Calculated properties

According to r2SCAN0, ScInN2 (space group P4/mmm) has a theoretical VBM–CBM gap of 2.79 eV.
At the optB86b-vdW level, Co₄AgCu₃ (space group No. 139) (+2.4% [001] uniaxial strain) shows a mean density of states in a window of roughly ±0.2 eV centred on EF of 1.037 states/eV per atom, a spin polarisation near the Fermi level of -71.07 % and a max. atomic spin moment ms of 1.715 μ_B.
According to SevenNet-l3i5 (machine-learned potential), NbMoN₂ (space group No. 156) has a min. optical phonon freq. at Γ (imag. as negative) of 78.93 cm⁻¹.
According to MACE-MPA-0 (machine-learned potential), Ca2TaSnO6 (space group P4/mmm) (remark: without LO-TO splitting) has a highest optical phonon frequency at Γ of 650 cm⁻¹.
At the DFT (PBEsol) level, FeCo₃ (space group No. 25) shows an average volume per atom of 10.7 Å³/atom.
According to DFT (PBEsol), TaZrN₂ (space group No. 187) (in the HfZrN₂ lattice) has a product of resistivity and electron mean free path along the c direction of 5.286 10⁻¹⁶ Ω m².
At the vdW-DF level, ordered PdIn₀.₅Al₁.₅ (space group No. 42) (in the Cu₂InAl₃ lattice) shows a mean density of states in a window of roughly ±0.2 eV centred on EF of 0.378 states/eV per atom.
According to RPBE, GaSb (space group No. 119) (-0.75% [110] uniaxial strain) has a theoretical VBM–CBM gap of 0.00 eV. When unstrained GaSb (sphalerite, F-43m) is measured, the band gap is 0.72 eV.